Simulation summary

Crystal	Symmetry	Theory	Result
La3Cu2Ag	P4/mmm	r2SCAN meta-GGA	ħω_p (intraband, unscreened) 4.73 eV; minimum Drude plasma frequency over polarization directions 4.08 eV; lowest plasmon energy ħω_pl 10.84 eV; Q$_{LSP}$ (−ε′/ε″) at 633 nm 0.23; opaque-surface solar absorptance α$_{sol}$ 41 %; visible light transmittance of a 10 nm film 32 %
Zr3RuRh2Ga3	P-62m	r2SCAN meta-GGA	ħω_p (intraband, unscreened) 2.62 eV; minimum Drude plasma frequency over polarization directions 2.43 eV; lowest plasmon energy ħω_pl 15.77 eV; opaque-surface solar absorptance α$_{sol}$ 48 %; visible light transmittance of a 10 nm film 20 %; width of the hyperbolic region 0.00 eV